DFT results

* Zr4VGa3 (space group I4/mcm): r2SCAN meta-GGA log moment slope with log volume 1.83, hydrostatic bulk modulus 112 GPa
* Pd$_2$CrSe$_4$ (palladium chromium selenide) (space group P4$_1$22): r2SCAN meta-GGA log moment slope with log volume 0.74, hydrostatic bulk modulus 88.9 GPa
* Mg4MnB10 (space group P6/mmm): r2SCAN meta-GGA log moment slope with log volume 0.75, hydrostatic bulk modulus 157 GPa
* BaVP (barium vanadium phosphide) (space group P4/nmm): r²SCAN+rVV10 log moment slope with log volume 1.63, hydrostatic bulk modulus 32.3 GPa